Q: What does r2SCAN give for O interstitial in an amorphous In-Zn mixed oxide (In:Zn = 1:3 by moles of metal) (at a site where it rests at charge 0 as a peroxide ion, with O bonded to Zn at 2.07 Å, In at 2.28 Å, In at 2.41 Å, and O bonded to Zn at 2.05 Å, Zn at 2.10 Å, In at 2.22 Å, Fermi level at the conduction band minimum, against ½O2) (remark: a learned potential made the glass; not checked against measurements, and a related check on crystals missed; one site in one model)?
A: The E_f (q = -2) is -0.39 eV.

Q: What does r2SCAN on r2SCAN+rVV10 geometries give for an F atom (bonded to Nb; accepting an H bond from O; one of 5 alike) of intact adsorbed NbF5 on hydroxylated α-Al2O3(0001), with 15.3 bridging OH per nm² (coverage 0.73 per nm²) (remark: a bond of the surface opens)?
A: The ground-state Bader charge of F is -0.66 e and the range of initial-state F 1s core-level shifts among like atoms (max − min) is 0.08 eV.

Q: What does CCSD(T)//ωB97X-D3(BJ) give for the gas-phase dissociation CF3CF2CH3 → CF3CF2CH2 + H (parent molecule: 1,1,1,2,2-pentafluoropropane) (remark: not checked against measurements)?
A: The BDE at 0 K is 4.47 eV.

Task: estimate the HSE06-D3//r2SCAN+rVV10 result for EtCOOH adsorbed on Si0.5Ge0.5(100)-(2×1), with one H on each dimer atom (coverage 0.82 per nm², reacted: C3H7O2 (with H from the surface, on Si)) (remark: not checked against measurements; one random arrangement of the alloy; other products may be lower).
Answer: ΔE_ads, reactive, from the gas phase (exothermic < 0) -1.19 eV

Q: What does r2SCAN give for interstitial Mo in amorphous TiO2 (+5 charge state, Fermi level at the middle of the gap, averaged over supercells using the most stable site in each) (remark: not checked against measurements; a learned potential made the glass)?
A: The dissolution energy relative to bulk Mo is -4.59 eV and the solution energy relative to a free Mo atom is -10.21 eV.

Q: What does r2SCAN-D4//ωB97X-D3(BJ) give for the gas-phase dissociative electron attachment e⁻ + Mo(EtCp)2H2 → Mo(EtCp)H2⁻ + EtCp (remark: not checked against measurements; the double hybrid and the other functionals disagree; a ground state's spin is unsure)?
A: The thermochemical onset at 0 K is 3.65 eV.

Task: estimate the r2SCAN+rVV10//rev-vdW-DF2 result for scission of surface-bound Al(C2H5)2Cl into surface-bound Al(C2H5)Cl and C2H5 on the Al/Co termination of CoAl(110) (remark: the same calculation in rev-vdW-DF2 missed its lab check; the slab's lower magnetic state isn't used).
Answer: barrier height from the adsorbed reactant to the transition state 0.01 eV and apparent activation barrier, referenced to the gas-phase reactant -1.97 eV

Q: What does rev-vdW-DF2//r2SCAN+rVV10 give for the reaction Ru(dmpd)2 → Ru(dmpd)* + dmpd* (Ru(dmpd)2 = bis(2,4-dimethylpentadienyl)ruthenium) on a-HfO2 with an OH site density of 6.7 sites/nm² (surface cell area 1.19 nm²) (remark: not checked against measurements; one patch of a glass that a learned potential made; other bonds change too)?
A: The ΔE, separated reactants → adsorbed products is 1.45 eV.

Task: estimate the rev-vdW-DF2 result for CO on Ru(0001) (supercell area of 1.02 nm²).
Answer: average adsorption energy per adsorbate at a coverage of 12.8 nm⁻² (negative if bound) -1.77 eV and average adsorption energy per adsorbate at a coverage of 15.7 nm⁻² (negative if bound) -1.49 eV

When Cu2Al3 (P-3m1) is measured, a = 4.106, c = 5.094 Å (τ3).
Q: What does PBEsol give for Cu2Al3 (space group P-3m1)?
A: The a is 4.0974 Å and the length of lattice vector c is 4.9839 Å.

Task: estimate the HSE06 result for a Be_Si center in 3C-SiC (space group F-43m) (lowest-energy structure taken separately for each charge) (remark: the spin is unsure; not checked against measurements).
Answer: V_rel (q = 0) 0.0 Å3, minimum dE_f/dε over defect orientations for biaxial tensile strain in the (001) plane, charge state 0 -30 meV/%, upper bound over defect orientations of the formation energy change per unit tensile biaxial strain in the (001) plane, defect charge 0 16 meV/%, strain derivative of the defect formation energy for uniaxial stress along [110] (tensile strain positive), charge state 0, minimum over defect orientations -32 meV/% and dE_f/dε for uniaxial stress ∥ [110] (ε > 0 in tension, q = 0, max. over orientations) 8 meV/%

Q: What does collision-limit rate theory on PW6B95-D3(BJ)//ωB97X-D3(BJ) give for the gas-phase ligand exchange Al(CH3)2Cl + Al(CH3)2Cl → Al(CH3)Cl2 + Al(CH3)3 (remark: not checked against measurements; no saddle was found, and the real rate may be far lower)?
A: The base-10 logarithm of an upper limit to the limiting high-pressure rate constant k∞ in cm³ molecule⁻¹ s⁻¹ at 100 °C is -12.4, the base-10 logarithm of an upper limit to the limiting high-pressure rate constant k∞ in cm³ molecule⁻¹ s⁻¹ at 200 °C is -11.9, the base-10 logarithm of an upper limit to the limiting high-pressure rate constant k∞ in cm³ molecule⁻¹ s⁻¹ at 300 °C is -11.5 and the base-10 logarithm of an upper limit to the limiting high-pressure rate constant k∞ in cm³ molecule⁻¹ s⁻¹ at 400 °C is -11.2.

Task: estimate the ωB97M-V/SMD//B3LYP-D4 with no outer waters result for the aqueous conversion of [Hf(HO2)(OH)3(H2O)2] (distorted pentagonal bipyramidal, singlet, ligand bound by 1 O and 1 OH, protonated at coordinated O) to [Hf(O2)(OH)2(H2O)3] (pentagonal bipyramidal, singlet, ligand bound by 2 O) (balanced by liquid water; ligand, in any protonation state: peroxide) (remark: not checked against measurements).
Answer: standard Gibbs energy change at 25 °C -3.5 kJ/mol

Task: estimate the transition-state theory on HSE06-D3(BJ)//r2SCAN+rVV10 result for tricarbonyl(trimethylenemethane)ruthenium adsorbed on a full inhibitor layer of HCOOH (bound by HCOOH + OH* → CHO2* + H2O; 4.1 per nm²), less one molecule per cell, on a-SiO2 with an OH site density of 4.1 sites/nm² (in-plane cell area 1.45 nm², pressure of the gas 10 Pa) (remark: not checked against measurements; one patch of a glass that a learned potential made; the slab has a lower form; with estimated vibrations).
Answer: log10 θeq of the intact molecule at 250 °C, neglecting reactions -8.8

Q: What does HSE06-D3(BJ)//r2SCAN+rVV10 give for the reaction HfCp(NMe2)3 → Hf(C5H5)(NMe2)2* + NMe2* (HfCp(NMe2)3 = (cyclopentadienyl)tris(dimethylamido)hafnium) on amorphous WO3, OH coverage 4.1 nm⁻² (native WOx model) (surface cell area 1.46 nm²) (remark: r2SCAN+rVV10 missed its lab check on barriers; one patch of a glass that a learned potential made)?
A: The Ea from the adsorbed state is 0.07 eV and the transition-state level, with the zero of energy at the separated reactants is -1.48 eV.

Q: What does harmonic transition-state theory on rev-vdW-DF2 give for the reaction CH3CHCHC* → CH2CHCHC* + H* on Al-terminated RuAl(100) (remark: this method missed its lab check on barriers; the barrier may be too low, as DFT didn't follow the whole path)?
A: The log10 kf(200 °C) in s⁻¹ is 0.6, the log10 kf(300 °C) in s⁻¹ is 2.8, the log10 kf(400 °C) in s⁻¹ is 4.3 and the log10 of the reverse rate constant in s⁻¹ at 300 °C, per site at unit coverages is 5.1.

Task: estimate the RPBE//rev-vdW-DF2 result for the conversion of surface-bound Sc(C5H5)2Cl and AlCl3 into surface-bound Sc(C5H5)2 and AlCl4 on the Al3Sc(111) slab with mixed Al/Sc termination (remark: further bonds break past the saddle).
Answer: ΔE‡ from the separately adsorbed reactants 0.90 eV

Task: estimate the HSE06-D3//r2SCAN+rVV10 result for HNEt2 adsorbed on bare Ge(100), with buckled dimers (p(2×2)) (adsorbed without dissociation, 0.78/nm²) (remark: the same calculation in r2SCAN+rVV10 missed its lab check).
Answer: ΔE_ads (negative means binding) -1.65 eV

Q: What does harmonic transition-state theory on optB88-vdW//rev-vdW-DF2 give for *C2H5 → *C2H4 + *H over W(110) (remark: the same calculation in rev-vdW-DF2 missed its lab check on barriers)?
A: The log10 kf(200 °C) in s⁻¹ is 10.7, the log10 kf(300 °C) in s⁻¹ is 11.1, the log10 kf(400 °C) in s⁻¹ is 11.4 and the log10 of the reverse rate constant in s⁻¹ at 300 °C, per site at unit coverages is 5.1.

Q: What does HSE06-D3(BJ)//r2SCAN+rVV10 give for the reaction GaCl(g) → GaCl* (adsorption of a growth species) on clean Si(001)-2×1, with its top layer of As (2.36 nm² cell) (remark: not checked against measurements; its electronic state is in doubt)?
A: The reaction energy for adsorption (negative if exothermic) is -0.81 eV.

Task: estimate the r2SCAN result for interstitial Fe in monoclinic ZrO2 (space group P21/c) (remark: a lower state may be missing).
Answer: m_loc(Fe), q = +3, PAW-sphere projection 2.67 μ_B, m_loc(Fe), q = 0, PAW-sphere projection 2.48 μ_B and m_loc(Fe), q = -1, PAW-sphere projection 1.56 μ_B

Task: estimate the r2SCAN with spin–orbit coupling result for Sc5Pd4Si6 (space group Immm) (r2SCAN structure, axes a < b < c).
Answer: ρ₀λ product along a (constant mean free path approximation) 23.8 ×10⁻¹⁶ Ω m², product of bulk resistivity and electron mean free path for current along b, with constant mean free path 42.7 ×10⁻¹⁶ Ω m², resistivity–mean free path product for transport along c, constant-λ approximation 63.5 ×10⁻¹⁶ Ω m² and resistivity × mean free path (constant MFP, based on direction-averaged conductivity) 36.9 ×10⁻¹⁶ Ω m²

Task: estimate the optB88-vdW//rev-vdW-DF2 result for the surface reaction HCN_ads → CN_ads + H_ads on CoSi(100), Co/Si termination (remark: not checked against measurements).
Answer: reaction energy for separately adsorbed reactants and products 0.11 eV

Task: estimate the RPBE on r2SCAN geometries result for Al_Ir at the ISF on the (111) plane in Ir (space group Fm-3m) (remark: not checked against measurements).
Answer: ΔE_seg (site adjacent to the fault plane, nearest position, negative = segregation favored) -0.275 eV

Task: estimate the optB88-vdW//rev-vdW-DF2 result for the reaction CH3C* → CH3* + C* on Si-terminated HfSi(210) (axes b < c < a) (remark: not checked against measurements; the surface itself rearranges).
Answer: reaction energy for separately adsorbed reactants and products 1.13 eV

Task: estimate the RPBE//r2SCAN+rVV10 result for the reaction PH3(g) + H* → PH2* + H2(g) (exchange with a surface group; the two bonds swap partners) at a surface Si atom on Si(110) surface covered with adsorbed hydrogen (1.25 nm² supercell) (remark: not checked against measurements).
Answer: activation barrier from the adsorbed state 2.33 eV, ΔE‡ measured from the infinitely separated reactants 2.41 eV, reverse barrier from the adsorbed products 2.25 eV and max(Ej − Ei) over all states i and later states j of the reaction path, including the desorbed state 2.41 eV

Q: What does r2SCAN give for an In atom (bonded to 5 O at 2.09 to 2.30 Å) in amorphous indium gallium zinc oxide with an atomic ratio of In:Ga:Zn = 1:2:1 (quenched, defect-free, sample ID 1) (remark: such values missed their lab check, which had only other elements; a learned potential made the glass)?
A: The ¹¹⁵In nuclear quadrupole coupling constant (C_Q) is -215 MHz and the electric field gradient asymmetry parameter is 0.42.

Q: What does r2SCAN+rVV10 give for the reaction Al-N + NH3 → Al-NH2 + H-N of one molecule with one Al-N bond in amorphous AlN (at one 1.84 Å bond picked as typical, with the attacked Al bonded to 4 N, and the leaving N to 4 Al at angles of 85°, 126° and 129° to the bond, at the transition state) (remark: a learned potential made the glass; other bonds change too; the attacked bond doesn't fully break)?
A: The imaginary wavenumber ν̃‡ with the spectator glass atoms fixed is 1206 cm-1, the Al(attacked)–N(leaving) distance is 1.92 Å, the r(Al_attacked–N_molecule) is 2.35 Å, the distance between the N of the molecule and the transferred H is 1.33 Å and the distance between the leaving N and the transferred H is 1.32 Å.

Q: What does ωB97M-V//ωB97X-D3(BJ) give for the gas-phase dissociation AcOMe → OAc + CH3 (parent molecule: methyl acetate) (remark: not checked against measurements)?
A: The BDE at 0 K is 3.77 eV.

Task: estimate the CCSD(T)//PBE0-D3(BJ) result for the gas-phase reaction SiMe3(NC4H8) + H2O → SiMe2(NC4H8)(OH) + CH4 (NC4H8: pyrrolidino).
Answer: 298 K reaction enthalpy -111.4 kJ/mol

Q: What does r2SCAN give for an O_i center in MgO (space group Fm-3m) (lowest-energy structure taken separately for each charge) (remark: the supercell may bias an open shell's anisotropy; not checked against measurements)?
A: The algebraically smallest eigenvalue of Pij, the elastic dipole tensor, in the +1 charge state with EF at the valence-band edge (positive if the crystal expands) is 10.3 eV, the middle eigenvalue of the elastic dipole tensor, charge state +1, EF at the valence band maximum (positive for lattice expansion) is 14.1 eV and the largest eigenvalue of the defect force-dipole tensor at charge +1, with the Fermi level at the valence band edge (positive when the defect expands the lattice) is 18.0 eV.

Task: estimate the r2SCAN result for an additional H atom in a-W2N (1.77, 1.83 and 1.86 Å from nearby tungsten atoms, at the highest TS of one cell's lowest-barrier percolating path) (remark: a learned potential made the glass).
Answer: imaginary vibrational frequency of H in the fixed host (lowest of three modes) 636 cm⁻¹, frequency of the second-lowest of the three hydrogen vibrational modes with the host held fixed 1365 cm-1 and highest of the three H vibrational frequencies with host atoms fixed 1804 cm-1